Task: estimate the r2SCAN+rVV10 result for Cs4LiNi5S8 [P1] (intermediate pair) (remark: doubtful: it includes the strain energy of another functional's geometry).
Answer: defect pairing energy (negative when pairing is favourable) -0.015 eV